First-principles data

Q: What does SG4 give for BaSrAl4O8 (P-31m)?
A: The computed band gap E_g is 4.43 eV.

Q: What does r2SCAN meta-GGA give for Ga2B5N6P (R3m) (biaxially strained by +2% in the (0001) plane)?
A: The computed band gap E_g is 0.39 eV.

Q: What does N12 give for Li3MgW2Pd18 (I4mm)?
A: The computed band gap E_g is 0.00 eV.

Task: estimate the r²SCAN+D3(BJ) result for 3R-Ta2CS2 (R-3m) (+3% biaxial strain in the (0001) plane, other dimensions held).
Answer: computed band gap E_g 0.00 eV

Q: What does HSE06+D3 give for TeAsBr (C2/m)?
A: The computed band gap E_g is 0.80 eV.

Task: estimate the DFT (PBEsol) result for Ag3In4 (C2/m).
Answer: computed band gap E_g 0.00 eV

Task: estimate the HSE06 hybrid DFT result for PbZn4S3Se2 (Imm2).
Answer: computed band gap E_g 1.82 eV

Task: estimate the BEEF-vdW result for Ni2CoSn (F-43m).
Answer: computed band gap E_g 0.00 eV

Q: What does r2SCAN meta-GGA give for AgC2N3 (Cmcm) (+1% uniaxial strain along [001])?
A: The computed band gap E_g is 3.25 eV.

Q: What does AM05 give for YAlO3 (yttrium orthoaluminate) (R-3c)?
A: The computed band gap E_g is 4.99 eV.

Task: estimate the DD-PBE0 result for COTe (R3m).
Answer: computed band gap E_g 5.40 eV

Q: What does DFT (PBEsol) give for Ti3Pd4 (I4/mmm)?
A: The computed band gap E_g is 0.00 eV.

Q: What does HSE06 hybrid DFT give for FeIrPdGa (F-43m)?
A: The computed band gap E_g is 0.00 eV.

Q: What does GW (G₀W₀@HSE06) give for Ga2AsP (Pmc2_1)?
A: The computed band gap E_g is 2.02 eV.
Experiment gives GaP0.5As0.5 (alloy, F-43m) a band gap of 2.05 eV.

Task: estimate the r2SCAN meta-GGA result for Hf2ZrVN4 (Pmmm) (pressurized to 12 GPa).
Answer: computed band gap E_g 0.00 eV

Task: estimate the HSE06 hybrid DFT result for La4Ga3 (R-3).
Answer: computed band gap E_g 0.00 eV

Q: What does r2SCAN meta-GGA give for La4ZnAg5 (Amm2)?
A: The computed band gap E_g is 0.00 eV.

Q: What does GW (G₀W₀@PBEsol) give for Bi12ZrO20 (I23)?
A: The computed band gap E_g is 3.10 eV.

Q: What does PBEsol+D3 give for In2Ga3P4Sb (R3m) (-1.5% uniaxial strain parallel to [11-20])?
A: The computed band gap E_g is 0.00 eV.

Q: What does DFT (PBEsol) give for RuGa (Immm)?
A: The computed band gap E_g is 0.00 eV.

Q: What does HSE06+D3 give for C2H4N2Se2 (P2_1/c) (pressurized to 2 GPa)?
A: The computed band gap E_g is 2.63 eV.

Q: What does evGW0@r²SCAN give for YNbS4 (I4_1/a)?
A: The computed band gap E_g is 2.06 eV.

Q: What does r2SCAN meta-GGA give for Fe2Rh8Zn2SnPb3 (I4/mmm) (-1.6% uniaxial strain parallel to [001])?
A: The computed band gap E_g is 0.00 eV.

Q: What does GW (G₀W₀@HSE06) give for orthorhombic-I zirconia (biaxially strained by -1.6% in the (001) plane)?
A: The computed band gap E_g is 5.92 eV.
In experiments on unstrained ZrO2 (phase not stated), the band gap is 5.8 eV.